Computed values

At the LAK on r2SCAN geometries level, a Zn atom (neighbours O at 1.93, 1.96, 2.17 and 2.38 Å; H at 1.66 Å; nearest metal In at 2.65 Å; 1.66 Å from the defect) at an O vacancy holding one H (charge -1; as H on metal; the missing O was bonded to 1 In, 1 Ga and 1 Zn; nearest metals Zn at 1.6 Å, In at 2.0 Å, Ga at 2.5 Å, Zn at 3.1 Å and Zn at 3.5 Å) in a-InGaZnO4 obtained at a quenching rate of 270 K ps⁻¹ (remark: such values missed their lab check; a learned potential made the glass; it may ionize in a larger cell; metals trap two of the electrons, and in HSE06 such forms are almost never as stable as charge +1; includes a lasting rearrangement of the glass) shows a nuclear quadrupole coupling constant C_Q of ⁶⁷Zn of 44.7 MHz and an EFG asymmetry parameter η of 0.36.